Relaxed structures from a DFT study of a Si vacancy near the interface of Al2O3 on 4H-SiC(0001)

They can include metastable forms and reference structures, such as a clean host or a free molecule. Learned potentials proposed many of the starting structures, and made any amorphous part.

A periodic cell (Al50C75H4O81Si74), relaxed in r2SCAN:
284
Lattice="11.0974 0 0 -0.4268 11.0892 0 0.2194 0.2714 24.2736" pbc="T T T"
C 8.207 0.846 0.106
C 10.36 3.158 0.193
C 7.344 3.804 0.189
C 4.319 4.565 0.231
C 6.496 6.727 0.227
C 0.462 8.297 0.174
C 0.049 0.132 0.293
C 5.2 1.599 0.328
C 8.651 8.951 0.334
C 5.621 9.716 0.275
C 2.583 10.618 0.335
C 2.235 2.45 0.365
C 1.327 5.354 0.368
C 9.485 6.043 0.411
C 3.495 7.737 0.502
Si 6.532 0.341 0.816
Si 0.478 1.899 0.836
Si 8.638 2.572 0.764
Si 5.641 3.352 0.852
Si 7.755 5.505 0.886
Si 4.786 6.331 0.876
Si 1.735 7.127 0.881
Si 6.846 8.443 0.892
Si 0.892 9.978 0.896
Si 8.998 10.723 0.874
Si 3.498 1.193 0.99
Si 2.663 4.159 1
Si 10.74 4.812 1.04
Si 9.933 7.757 0.984
Si 3.973 9.515 1.138
C 6.504 0.34 2.721
C 0.495 1.827 2.745
C 8.621 2.546 2.706
C 3.46 1.148 2.821
C 5.629 3.313 2.753
C 2.66 4.101 2.848
C 7.766 5.488 2.778
C 1.777 7.006 2.784
C 9.895 7.727 2.84
C 0.943 9.959 2.778
C 8.993 10.648 2.768
C 10.746 4.772 2.87
C 4.857 6.399 2.859
C 6.716 8.363 2.851
Si 4.315 10.898 3.203
Si 1.768 0.599 3.401
Si 9.868 1.308 3.378
Si 6.914 2.055 3.365
Si 3.938 2.841 3.437
Si 0.94 3.542 3.442
Si 9.029 4.248 3.417
Si 6.071 5.019 3.418
Si 3.103 5.831 3.448
Si 8.166 7.202 3.427
Si 10.311 9.453 3.421
Si 7.265 10.138 3.407
Si 0.084 6.501 3.466
C 5.423 7.686 3.539
Si 2.17 8.693 3.462
C 5.256 7.87 5.09
C 4.336 10.86 5.175
C 1.773 0.558 5.287
C 9.888 1.3 5.281
C 6.903 2.024 5.269
C 3.931 2.78 5.313
C 0.936 3.509 5.32
C 9.033 4.24 5.307
C 6.063 4.976 5.3
C 3.067 5.742 5.326
C 0.085 6.468 5.336
C 8.201 7.196 5.306
C 2.202 8.669 5.319
C 10.321 9.437 5.304
C 7.328 10.153 5.287
Si 3.949 9.146 5.827
Si 6.462 0.287 5.867
Si 3.497 1.026 5.869
Si 0.498 1.782 5.922
Si 8.599 2.517 5.918
Si 5.641 3.259 5.922
Si 2.644 4.006 5.935
Si 10.743 4.736 5.939
Si 7.762 5.476 5.934
Si 4.789 6.208 5.908
Si 9.898 7.706 5.931
Si 6.909 8.42 5.891
Si 0.929 9.922 5.926
Si 9.031 10.663 5.911
Si 1.785 6.95 5.961
C 6.457 0.287 7.765
C 3.496 1.028 7.766
C 0.502 1.77 7.805
C 8.594 2.512 7.808
C 5.636 3.261 7.806
C 2.64 3.994 7.818
C 10.741 4.727 7.821
C 7.764 5.477 7.812
C 4.778 6.221 7.798
C 1.782 6.94 7.835
C 9.889 7.7 7.804
C 6.887 8.423 7.782
C 3.933 9.153 7.755
C 0.933 9.9 7.804
C 9.028 10.654 7.794
Si 8.155 0.78 8.419
Si 5.197 1.529 8.407
Si 2.219 2.259 8.424
Si 10.306 2.992 8.431
Si 4.352 4.489 8.432
Si 9.466 5.978 8.447
Si 6.483 6.701 8.447
Si 3.495 7.444 8.435
Si 0.497 8.173 8.447
Si 8.596 8.924 8.423
Si 5.619 9.654 8.432
Si 2.646 10.396 8.412
Si 10.746 11.127 8.427
Si 7.336 3.767 8.457
Si 1.351 5.211 8.46
C 8.133 0.77 10.32
C 5.192 1.538 10.282
C 2.219 2.263 10.337
C 10.29 2.973 10.311
C 4.347 4.48 10.331
C 9.475 5.987 10.319
C 6.482 6.694 10.331
C 3.476 7.436 10.337
C 0.498 8.155 10.336
C 8.587 8.925 10.302
C 5.604 9.648 10.345
C 2.634 10.407 10.324
C 10.745 11.107 10.312
C 7.339 3.782 10.376
C 1.343 5.19 10.364
Si 3.504 1.046 10.936
Si 0.495 1.751 10.896
Si 8.575 2.486 10.893
Si 5.634 3.251 10.92
Si 2.641 3.987 10.936
Si 10.703 4.709 10.949
Si 4.78 6.212 10.941
Si 3.899 9.157 10.943
Si 0.93 9.873 10.937
Si 9.012 10.642 10.894
Si 6.421 0.286 10.967
Si 7.798 5.53 11.03
Si 1.768 6.911 10.95
Si 9.871 7.711 10.951
Si 6.887 8.414 10.985
H 0.525 1.713 12.374
H 4.746 6.186 12.432
O 10.576 4.62 12.533
O 9.079 10.712 12.532
O 6.2 0.359 12.607
O 3.633 1.127 12.617
O 8.461 2.409 12.56
O 5.609 3.157 12.595
O 2.78 3.985 12.619
O 1.833 6.86 12.611
O 9.747 7.882 12.604
O 6.914 8.281 12.585
O 3.785 9.253 12.594
O 0.916 9.683 12.582
O 7.993 5.694 12.661
Al 8.101 7.399 13.547
Al 4.257 10.819 13.475
Al 4.012 2.855 13.551
Al 6.895 2.295 13.729
Al 9.354 4.045 13.662
Al 2.002 8.45 13.655
Al 10.14 9.412 13.672
Al 9.562 1.012 13.758
Al 2.544 5.363 13.934
O 10.322 2.577 14.182
O 10.469 11.082 14.418
O 7.954 0.985 14.604
O 5.108 1.872 14.635
O 7.716 3.719 14.571
O 8.679 8.88 14.607
O 2.714 10.093 14.591
O 3.917 4.323 14.729
O 2.859 7.024 14.716
O 0.454 8.73 14.728
O 2.034 1.613 14.896
Al 1.087 10.989 14.868
O 1.251 4.49 14.959
O 9.733 5.184 15.042
Al 0.711 2.736 15.094
O 5.138 10.424 15.136
O 7.612 6.784 15.229
Al 7.92 5.089 15.704
Al 6.668 11.146 15.779
Al 0.107 5.436 15.958
Al 3.799 9.553 16.05
Al 8.132 8.352 16.212
Al 4.706 1.298 16.258
Al 4.407 4.311 16.419
Al 2.801 7.1 16.475
Al 0.336 8.574 16.538
O 0.919 6.846 16.583
O 0.593 10.588 16.616
O 11.002 2.305 16.695
O 6.193 4.319 16.747
O 4.501 7.963 16.797
O 2.259 8.804 16.801
O 6.372 1.334 16.903
O 7.339 9.978 16.899
O 3.999 2.688 17.149
O 9.69 8.471 17.129
O 3.469 11.021 17.07
O 3.22 5.465 17.234
O 8.833 4.984 17.312
Al 0.263 0.827 17.581
O 0.307 4.657 17.611
Al 6.844 2.907 17.692
O 7.261 7.4 17.693
Al 10.026 3.501 17.77
Al 1.92 10.266 17.903
O 8.522 2.546 18.084
Al 5.605 7.767 18.165
Al 1.85 5.102 18.379
Al 8.569 6.389 18.351
O 1.858 0.903 18.464
Al 3.223 2.023 18.601
O 9.651 11.183 18.565
O 0.527 9.08 18.695
Al 7.075 10.306 18.676
O 5.525 9.443 18.895
Al 9.827 9.044 18.968
O 2.32 3.483 19.174
O 10.588 2.641 19.315
O 6.117 3.429 19.343
O 2.829 9.563 19.287
Al 9.157 1.42 19.44
O 9.766 7.189 19.36
O 4.535 1.104 19.547
O 5.239 6.486 19.497
O 7.325 0.797 19.568
O 1.723 6.42 19.57
O 8.118 9.278 19.597
Al 4.275 10.396 19.696
O 8.034 5.492 19.77
Al 1.612 8.36 19.943
Al 6.374 5.099 19.951
Al 0.964 2.907 20.195
Al 5.945 2.012 20.452
Al 9.413 6.332 20.906
Al 4.288 6.887 21.021
O 10.067 9.597 20.992
O 1.513 1.45 21.109
O 9.64 1.028 21.195
O 0.718 4.321 21.185
O 2.784 7.783 21.251
Al 1.615 5.981 21.418
Al 8.364 9.175 21.421
O 4.347 10.139 21.438
O 1.222 9.586 21.491
Al 10.84 11.222 21.46
O 4.503 2.568 21.625
O 3.487 5.384 21.557
O -0.016 7.039 21.618
O 8.185 7.376 21.671
O 7.272 2.337 21.765
O 6.404 5.096 21.796
O 5.577 7.796 21.849
O 9.286 4.771 21.995
O 7.097 10.319 21.997
Al 3.019 1.555 22.127
Al 2.829 9.444 22.233
Al 8.265 0.879 22.374
Al 7.705 3.963 22.489
Al -0.118 8.686 22.502
Al 4.071 4.11 22.643
Al 6.8 6.763 22.561
Al 5.542 9.503 22.636
Al 10.897 4.334 22.726
O 2.744 11.125 23.082
O 2.664 2.95 23.166
O 1.244 5.435 23.209
O 9.218 9.08 23.169
O -0.181 11.268 23.154
O 3.784 8.556 23.426
H 5.402 1.836 23.509
H 9.743 6.366 23.596

A periodic cell (Al50C75H4O81Si74, charge -4, net moment 2 μB), relaxed in r2SCAN:
284
Lattice="11.0974 0 0 -0.4268 11.0892 0 0.2194 0.2714 24.2736" pbc="T T T"
Si 3.903 9.056 0.11
C 5.668 9.615 0.08
C 8.185 0.779 0.175
C 4.267 4.39 0.19
C 6.466 6.64 0.192
C 0.467 8.19 0.235
C 5.153 1.468 0.337
C 10.325 3.088 0.27
C 7.294 3.716 0.282
C 3.457 7.352 0.305
C 8.675 8.88 0.293
C 0.039 0.099 0.35
C 2.208 2.275 0.411
C 1.297 5.222 0.444
C 9.451 5.968 0.476
Si 6.471 0.207 0.798
Si 8.595 2.498 0.838
Si 4.721 6.174 0.78
Si 6.871 8.388 0.817
Si 0.443 1.836 0.941
Si 5.577 3.229 0.873
Si 7.696 5.449 0.916
Si 1.794 7.005 0.873
Si 8.982 10.649 0.94
Si 2.639 4.018 1.045
Si 9.906 7.691 1.043
Si 0.886 9.872 0.966
C 2.777 10.198 1.032
Si 3.492 0.989 1.05
Si 10.702 4.74 1.107
C 3.348 9.643 2.404
C 6.993 8.452 2.636
C 6.418 0.273 2.732
C 4.69 5.988 2.66
C 0.448 1.82 2.836
C 8.571 2.514 2.775
C 5.581 3.244 2.79
C 7.711 5.463 2.812
C 1.718 6.975 2.81
C 8.946 10.679 2.83
C 3.414 1.157 2.894
C 2.577 4.046 2.894
C 10.692 4.741 2.937
C 9.866 7.686 2.896
C 0.737 9.944 2.854
Si 1.703 0.566 3.448
Si 9.827 1.292 3.432
Si 6.855 1.993 3.38
Si 6.011 4.992 3.423
Si 3.039 5.796 3.441
Si 8.077 7.23 3.393
Si 2.075 8.716 3.388
Si 7.226 10.081 3.367
Si 4.276 10.934 3.37
Si 3.879 2.831 3.479
Si 0.884 3.517 3.498
Si 8.962 4.236 3.456
Si 0.042 6.483 3.496
Si 10.188 9.437 3.474
C 1.72 0.551 5.346
C 9.834 1.289 5.344
C 6.847 2.01 5.309
C 5.996 4.983 5.333
C 3.016 5.738 5.347
C 8.116 7.203 5.325
C 2.155 8.692 5.306
C 7.262 10.137 5.304
C 4.281 10.879 5.286
C 3.874 2.782 5.37
C 0.884 3.504 5.382
C 8.975 4.236 5.358
C 0.026 6.467 5.384
C 5.123 7.933 5.429
C 10.243 9.426 5.367
Si 6.418 0.269 5.908
Si 3.444 1.031 5.926
Si 8.542 2.511 5.948
Si 5.588 3.267 5.946
Si 7.693 5.489 5.943
Si 4.732 6.266 5.934
Si 6.785 8.411 5.914
Si 3.895 9.131 5.909
Si 0.873 9.905 5.94
Si 8.951 10.642 5.942
Si 0.445 1.775 5.96
Si 2.599 4.019 5.966
Si 10.689 4.739 5.968
Si 1.745 6.967 5.952
Si 9.812 7.697 5.953
C 6.416 0.281 7.826
C 3.442 1.034 7.832
C 0.882 9.898 7.844
C 8.976 10.65 7.847
C 0.455 1.767 7.853
C 8.544 2.51 7.856
C 5.59 3.257 7.851
C 2.594 3.997 7.865
C 10.694 4.729 7.864
C 7.712 5.48 7.851
C 4.724 6.195 7.877
C 1.742 6.95 7.861
C 9.839 7.696 7.852
C 6.859 8.429 7.866
C 3.853 9.183 7.864
Si 5.156 1.526 8.442
Si 8.112 0.774 8.46
Si 2.171 2.267 8.456
Si 10.261 2.994 8.456
Si 7.285 3.771 8.486
Si 4.31 4.487 8.478
Si 1.311 5.222 8.479
Si 9.414 5.979 8.475
Si 6.431 6.707 8.489
Si 3.457 7.449 8.474
Si 0.453 8.172 8.47
Si 8.547 8.92 8.477
Si 5.57 9.645 8.484
Si 2.589 10.4 8.469
Si 10.695 11.121 8.453
C 5.158 1.534 10.326
C 10.257 2.977 10.343
C 8.107 0.767 10.374
C 2.177 2.265 10.375
C 7.299 3.781 10.425
C 4.311 4.467 10.391
C 1.312 5.196 10.399
C 9.439 5.986 10.358
C 6.45 6.692 10.402
C 3.444 7.44 10.396
C 0.471 8.157 10.382
C 8.564 8.926 10.373
C 5.573 9.649 10.434
C 2.589 10.412 10.386
C 10.71 11.107 10.35
Si 0.458 1.751 10.92
Si 8.546 2.491 10.915
Si 8.989 10.64 10.95
Si 6.395 0.294 11.009
Si 3.464 1.044 10.958
Si 5.595 3.242 10.976
Si 2.605 3.982 10.967
Si 10.674 4.713 10.973
Si 4.742 6.206 10.982
Si 1.742 6.911 10.984
Si 9.85 7.708 10.989
Si 3.86 9.166 11.002
Si 0.896 9.88 10.976
Si 7.769 5.527 11.075
Si 6.867 8.41 11.055
H 0.482 1.708 12.399
H 4.69 6.171 12.481
O 3.592 1.12 12.629
O 8.454 2.426 12.584
O 10.562 4.622 12.56
O 0.903 9.701 12.637
O 9.103 10.713 12.595
O 6.215 0.417 12.662
O 5.574 3.121 12.661
O 2.744 3.973 12.652
O 8.001 5.675 12.715
O 1.842 6.859 12.654
O 9.774 7.861 12.651
O 6.937 8.272 12.661
O 3.73 9.276 12.672
Al 3.93 2.796 13.595
Al 8.131 7.387 13.617
Al 4.278 10.923 13.588
Al 6.923 2.258 13.707
Al 9.314 4.069 13.676
Al 2.113 8.48 13.657
Al 10.219 9.386 13.718
Al 9.6 1.003 13.813
Al 2.6 5.403 13.911
O 10.319 2.595 14.199
O 10.514 11.075 14.487
O 7.981 0.983 14.629
O 4.974 1.697 14.636
O 7.695 3.715 14.588
O 3.953 4.326 14.718
O 2.96 7.065 14.708
O 8.788 8.816 14.675
O 2.798 10.176 14.695
O 2.055 1.681 14.809
O 0.576 8.72 14.769
O 1.279 4.564 14.917
Al 1.158 11.031 14.863
Al 0.737 2.81 15.054
O 9.732 5.194 15.062
O 5.252 10.36 15.164
O 7.607 6.779 15.293
Al 7.856 5.068 15.766
Al 6.729 11.146 15.838
Al 0.137 5.526 15.896
Al 3.954 9.534 16.109
Al 4.697 1.304 16.335
Al 8.207 8.342 16.299
Al 4.449 4.323 16.408
Al 2.984 7.12 16.468
O 1.074 6.858 16.612
Al 0.501 8.609 16.576
O 0.759 10.595 16.621
O 11.125 2.369 16.663
O 4.666 7.934 16.723
O 6.209 4.245 16.777
O 6.357 1.326 16.881
O 2.44 8.81 16.944
O 7.517 9.996 16.893
O 3.911 2.731 17.05
O 3.278 5.483 17.21
O 9.855 8.47 17.164
O 3.642 10.955 17.222
O 8.781 5.048 17.331
Al 0.373 0.873 17.498
O 0.251 4.734 17.504
Al 9.976 3.571 17.654
O 8.581 2.493 17.787
Al 6.878 2.807 17.77
O 7.319 7.505 17.812
Al 2.035 10.363 18.019
Al 1.793 5.201 18.248
Al 5.496 7.741 18.324
O 1.933 0.993 18.391
Al 8.58 6.406 18.443
O 9.845 11.262 18.518
Al 3.162 2.231 18.576
O 0.788 9.03 18.684
Al 7.314 10.213 18.693
O 5.664 9.527 18.858
Al 10.08 8.918 18.989
O 2.199 3.634 19.072
O 7.567 0.743 19.341
O 4.538 1.417 19.315
Al 9.24 1.423 19.34
O 10.421 2.868 19.253
O 3.776 7.701 19.346
O 6.307 3.288 19.448
O 9.857 7.152 19.419
O 5.612 6.21 19.455
Al 4.529 10.767 19.467
O 1.577 6.323 19.583
Al 2.047 8.042 19.559
O 8.477 9.343 19.669
O 2.894 10.036 19.722
O 8.25 5.37 19.831
Al 6.611 4.916 20.046
Al 0.782 3.19 20.084
Al 5.814 1.926 20.676
Al 4.463 6.83 20.726
O 1.297 1.793 20.931
Al 9.389 6.248 21.002
O 9.712 1.076 21.122
O 5.111 11.201 21.107
O 0.6 4.454 21.214
O 10.587 9.645 21.15
O 1.909 8.161 21.371
O 3.402 5.606 21.542
Al 1.476 6.08 21.494
Al 8.665 9.204 21.486
Al 0.279 0.36 21.583
O 4.297 2.702 21.555
O 8.187 7.426 21.646
Al 2.669 9.744 21.55
O 5.535 7.905 21.685
O 6.462 5.114 21.833
O 10.89 6.867 21.819
Al 2.775 1.688 21.923
O 7.258 2.318 21.852
O 7.411 10.36 21.94
O 9.226 4.702 22.125
O 1.815 11.107 22.118
Al 5.704 9.889 22.326
Al 8.422 0.931 22.408
Al 6.738 6.879 22.523
Al 7.651 3.94 22.619
Al 3.869 4.19 22.639
Al -0.013 8.471 22.611
O 3.932 9.663 22.684
Al 10.855 4.305 22.811
O 11.044 0.567 23.241
O 2.537 2.861 23.21
O 9.415 9.074 23.156
O 1.262 5.34 23.263
H 5.295 1.747 23.518
H 9.711 6.307 23.665

A periodic cell (Al50C75H4O81Si74, charge +2), relaxed in r2SCAN:
284
Lattice="11.0974 0 0 -0.4268 11.0892 0 0.2194 0.2714 24.2736" pbc="T T T"
C 8.175 0.819 0.119
C 10.334 3.133 0.193
C 7.33 3.781 0.188
C 4.314 4.526 0.233
C 6.496 6.697 0.21
C 0.439 8.28 0.175
C 0.026 0.122 0.288
C 5.184 1.572 0.333
C 8.633 8.936 0.33
C 5.608 9.682 0.269
C 2.546 10.613 0.315
C 2.223 2.427 0.369
C 1.295 5.309 0.367
C 9.473 6.025 0.41
C 3.437 7.563 0.469
Si 6.501 0.318 0.823
Si 0.46 1.887 0.837
Si 8.617 2.547 0.765
Si 4.808 6.262 0.834
Si 3.883 9.332 0.751
Si 5.635 3.324 0.85
Si 7.753 5.476 0.877
Si 1.671 7.075 0.867
Si 6.847 8.401 0.873
Si 0.85 9.965 0.887
Si 8.976 10.709 0.876
Si 3.488 1.178 0.994
Si 2.649 4.137 0.999
Si 10.715 4.782 1.037
Si 9.912 7.741 0.978
C 6.437 0.282 2.733
C 0.484 1.836 2.747
C 8.599 2.527 2.709
C 3.456 1.119 2.827
C 5.616 3.307 2.755
C 2.658 4.109 2.847
C 7.764 5.476 2.774
C 4.861 6.44 2.843
C 1.801 7.045 2.769
C 9.886 7.731 2.837
C 0.901 9.979 2.77
C 8.97 10.646 2.771
C 10.743 4.776 2.869
C 6.705 8.333 2.851
Si 1.741 0.611 3.412
Si 9.858 1.307 3.388
Si 6.895 2.037 3.38
Si 3.927 2.839 3.446
Si 9.027 4.234 3.426
Si 6.091 4.995 3.433
Si 8.193 7.168 3.443
Si 2.17 8.78 3.413
Si 10.286 9.459 3.43
Si 7.259 10.135 3.431
Si 4.279 10.924 3.382
Si 0.933 3.549 3.451
Si 3.099 5.842 3.46
Si 0.081 6.508 3.469
C 5.519 7.643 3.53
C 5.281 7.871 5.034
C 1.771 0.569 5.292
C 9.887 1.305 5.284
C 6.901 2.026 5.274
C 3.925 2.784 5.316
C 0.933 3.517 5.322
C 9.032 4.244 5.309
C 6.061 4.978 5.3
C 3.064 5.748 5.323
C 0.089 6.479 5.331
C 8.204 7.197 5.307
C 2.224 8.696 5.277
C 10.322 9.442 5.305
C 7.329 10.165 5.298
C 4.343 10.888 5.259
Si 6.479 0.304 5.914
Si 3.48 1.049 5.917
Si 0.494 1.793 5.936
Si 8.601 2.522 5.932
Si 5.636 3.258 5.936
Si 2.636 4.01 5.947
Si 10.744 4.744 5.948
Si 7.765 5.476 5.949
Si 4.778 6.203 5.907
Si 9.904 7.713 5.942
Si 6.928 8.439 5.899
Si 3.943 9.161 5.853
Si 0.93 9.938 5.93
Si 9.038 10.674 5.927
Si 1.788 6.965 5.953
C 6.464 0.296 7.788
C 3.493 1.039 7.789
C 0.503 1.778 7.811
C 8.595 2.518 7.812
C 5.637 3.267 7.809
C 2.64 4.002 7.82
C 10.742 4.736 7.821
C 7.764 5.482 7.814
C 4.781 6.231 7.786
C 1.785 6.955 7.822
C 9.891 7.705 7.804
C 6.887 8.427 7.777
C 3.94 9.149 7.752
C 0.938 9.904 7.8
C 9.031 10.661 7.8
Si 8.163 0.789 8.44
Si 5.199 1.537 8.428
Si 2.215 2.271 8.445
Si 10.307 3.001 8.442
Si 4.353 4.495 8.438
Si 3.495 7.445 8.443
Si 8.601 8.931 8.431
Si 5.625 9.659 8.444
Si 2.646 10.402 8.423
Si -0.348 11.134 8.436
Si 7.337 3.772 8.469
Si 1.351 5.222 8.463
Si 9.467 5.983 8.455
Si 6.486 6.705 8.453
Si 0.498 8.18 8.453
C 8.138 0.777 10.33
C 5.195 1.546 10.292
C 2.22 2.271 10.346
C 10.292 2.98 10.316
C 4.349 4.488 10.33
C 9.476 5.993 10.32
C 6.483 6.7 10.328
C 3.478 7.44 10.335
C 0.5 8.16 10.335
C 8.588 8.932 10.302
C 5.606 9.652 10.345
C 2.638 10.41 10.325
C 10.75 11.112 10.314
C 7.341 3.789 10.379
C 1.344 5.198 10.361
Si 3.507 1.052 10.947
Si 0.497 1.757 10.907
Si 8.578 2.495 10.906
Si 5.637 3.259 10.93
Si 2.643 3.996 10.944
Si 4.783 6.219 10.946
Si 3.902 9.159 10.95
Si 0.933 9.876 10.944
Si 9.016 10.648 10.903
Si 6.424 0.29 10.977
Si 10.705 4.717 10.955
Si 7.799 5.538 11.036
Si 1.769 6.916 10.955
Si 9.873 7.716 10.956
Si 6.889 8.419 10.989
H 0.526 1.715 12.383
H 4.752 6.196 12.435
O 10.579 4.63 12.536
O 9.087 10.717 12.537
O 6.199 0.35 12.61
O 3.635 1.129 12.624
O 8.463 2.421 12.567
O 5.612 3.166 12.599
O 2.784 3.993 12.621
O 1.837 6.865 12.61
O 9.75 7.888 12.603
O 6.914 8.289 12.586
O 3.786 9.253 12.597
O 0.922 9.685 12.584
O 7.989 5.707 12.661
Al 8.102 7.406 13.549
Al 4.258 10.819 13.48
Al 4.016 2.861 13.561
Al 6.9 2.31 13.744
Al 9.365 4.044 13.673
Al 2.004 8.448 13.66
Al 10.148 9.414 13.677
Al 9.571 1.013 13.769
Al 2.549 5.367 13.94
O 10.334 2.578 14.182
O 10.481 11.083 14.423
O 7.96 0.992 14.606
O 5.123 1.886 14.64
O 7.725 3.727 14.578
O 8.682 8.887 14.604
O 2.717 10.095 14.599
O 3.921 4.331 14.729
O 2.861 7.029 14.717
O 0.457 8.718 14.726
O 2.049 1.621 14.901
Al 1.098 11.001 14.871
O 1.258 4.495 14.964
O 9.74 5.189 15.049
Al 0.723 2.741 15.095
O 5.132 10.443 15.147
O 7.617 6.791 15.232
Al 7.926 5.097 15.704
Al 6.677 11.149 15.776
Al 0.115 5.44 15.961
Al 3.801 9.557 16.057
Al 8.137 8.352 16.205
Al 4.717 1.29 16.255
Al 4.414 4.313 16.416
Al 2.812 7.101 16.475
Al 0.345 8.569 16.529
O 0.933 6.843 16.6
O 0.601 10.587 16.619
O 11.007 2.306 16.694
O 6.198 4.327 16.751
O 4.508 7.968 16.795
O 2.266 8.805 16.815
O 6.381 1.329 16.911
O 7.344 9.976 16.896
O 4.007 2.686 17.14
O 9.698 8.467 17.124
O 3.482 11.019 17.099
O 3.232 5.469 17.24
O 8.832 4.977 17.317
Al 0.263 0.827 17.575
O 0.307 4.66 17.62
Al 6.853 2.91 17.677
O 7.27 7.399 17.698
Al 10.028 3.499 17.762
Al 1.918 10.266 17.91
O 8.525 2.539 18.083
Al 5.615 7.769 18.153
Al 8.58 6.387 18.344
Al 1.855 5.106 18.37
O 1.855 0.907 18.472
Al 3.224 2.028 18.583
O 9.655 11.173 18.565
O 0.53 9.08 18.702
Al 7.081 10.309 18.664
Al 9.827 9.045 18.939
O 5.534 9.44 18.9
O 2.329 3.488 19.175
O 10.59 2.632 19.309
O 6.128 3.427 19.34
O 2.826 9.569 19.314
Al 9.163 1.419 19.43
O 9.769 7.193 19.362
O 4.532 1.118 19.55
O 5.247 6.49 19.503
O 7.324 0.791 19.581
O 1.742 6.419 19.589
O 8.124 9.283 19.591
Al 4.282 10.416 19.653
O 8.042 5.494 19.775
Al 6.38 5.096 19.931
Al 1.611 8.337 19.927
Al 0.97 2.893 20.174
Al 5.957 2.007 20.433
Al 9.402 6.325 20.894
Al 4.278 6.876 20.999
O 10.069 9.592 21.006
O 1.518 1.444 21.114
O 9.649 1.033 21.194
O 0.708 4.298 21.183
O 2.804 7.809 21.269
Al 1.591 5.948 21.417
Al 8.379 9.168 21.395
O 4.37 10.176 21.425
O 1.207 9.597 21.493
Al 10.847 11.218 21.453
O 4.509 2.569 21.634
O 3.47 5.392 21.577
O -0.016 7.027 21.623
O 8.171 7.379 21.661
O 7.27 2.332 21.773
O 6.39 5.094 21.79
O 5.537 7.799 21.893
O 9.271 4.768 22.004
O 7.129 10.324 21.994
Al 3.024 1.561 22.111
Al 2.833 9.469 22.138
Al 8.282 0.894 22.364
Al 7.692 3.959 22.478
Al 6.793 6.753 22.538
Al 10.97 8.676 22.485
Al 4.072 4.101 22.629
Al 5.609 9.534 22.552
Al 10.876 4.3 22.713
O 2.739 11.12 23.087
O 2.669 2.934 23.18
O 1.218 5.4 23.212
O 9.209 9.062 23.174
O -0.21 11.276 23.153
H 5.391 1.824 23.512
O 3.739 8.677 23.477
H 9.736 6.348 23.596
